First-principles data

Within r²SCAN on HSE06 geometries, the vacancy-P pair (Vac$_{\mathrm{Si}}$–P$_{\mathrm{Si}}$) in 4H-silicon carbide (4H polytype, charge 0, spin 3/2, on the hexagonal site of Si and the quasi-cubic site of Si, about Cs symmetry, nucleus: C with 3 Si at 1.83 to 1.84 Å, with the most spin) (remark: in a test radical the isotropic part was over 25% off the all-electron value) is found to have a ¹³C Fermi contact term a of 56.4 MHz and an anisotropic ¹³C HFC A$_{aniso}$ (A∥ = A$_{iso}$ + 2A_aniso) of 20.1 MHz.